RhSb/InAlAs2(001) metal-semiconductor junction by r²SCAN with HSE06 band edges (remark: this method failed its lab check) => ΦBn 0.67 eV, ΦBp 0.69 eV
ML PbI2 supported on Pt(110) by r²SCAN+rVV10 with HSE06 band edges (remark: the sheet didn't stay whole; this method failed a lab check: a barrier's change between two contacts, against spectra) => ΦBn 0.722 eV
ML Bi2Se3 supported on Hf(10-10) by r²SCAN+rVV10 with HSE06 band edges (remark: the sheet didn't stay whole; this method failed a lab check: a barrier's change between two contacts, against spectra) => ΦBn -0.526 eV
ML BiOBr supported on TaSe2 by r²SCAN+rVV10 with HSE06 band edges (remark: this method failed a lab check: a barrier's change between two contacts, against spectra) => ΦBn 0.615 eV
LaGa2(0001) on BiF3(100) by r²SCAN+rVV10 with HSE06 band edges (remark: this method failed a lab check: a barrier's change between two metals on one substrate) => ΦBn 0.93 eV
monolayer Bi2Se3 on Sc(0001) by r²SCAN+rVV10 with HSE06 band edges (remark: the sheet didn't stay whole; this method failed a lab check: a barrier's change between two contacts, against spectra) => ΦBn -0.528 eV
NbN/β-Ga2O3(-201) metal-semiconductor junction by r²SCAN with HSE06 band edges (remark: this method failed its lab check) => ΦBn 0.05 eV, ΦBp 4.14 eV
ML BiOBr supported on Ga(010) by r²SCAN+rVV10 with HSE06 band edges (remark: this method failed a lab check: a barrier's change between two contacts, against spectra) => ΦBn -0.333 eV
a-Ti0.9Sr0.1O1.9/GaN interface by r²SCAN with hybrid band edges (remark: a learned potential made the glass; this method failed a lab check: barrier for electrons) => conduction-edge offset (Ti0.9Sr0.1O1.9 minus GaN) 0.726 eV
PtSn/Cd2SeTe(001) metal-semiconductor junction by r²SCAN with HSE06 band edges (remark: this method failed its lab check) => ΦBn 0.08 eV
CuAl2(110) on Pb2ZrTiO6(110) [perovskite (100)] by r²SCAN+rVV10 with HSE06 band edges (remark: this method failed a lab check: a barrier's change between two metals on one substrate) => ΦBn 0.26 eV, ΦBp 2.85 eV
film of Rh(111) on berlinite-type AlPO4(10−12) by r²SCAN+rVV10 with HSE06 band edges => ΦBn 3.36 eV
Pd2Ge(10-10) on ZnO(10-10) by r²SCAN+rVV10 with HSE06 band edges (remark: this method failed a lab check: a barrier's change between two metals on one substrate) => ΦBn 0.22 eV, ΦBp 2.30 eV
a-Ti0.9Sc0.1O1.95/4H-SiC interface by r²SCAN with hybrid band edges (remark: a learned potential made the glass; this method failed a lab check: barrier for electrons) => conduction-edge offset (Ti0.9Sc0.1O1.95 minus 4H-SiC) -0.332 eV
I4/mmm Y2BiO2(103) on Pbca ZnSb(001) by r²SCAN+rVV10 with HSE06 band edges (remark: this method failed a lab check: a barrier's change between two metals on one substrate) => ΦBn 0.43 eV, ΦBp 0.14 eV
Sc2Pt on ZnS(001) by r²SCAN with HSE06 band edges (remark: this method failed its lab check) => ΦBn 0.77 eV, ΦBp 2.59 eV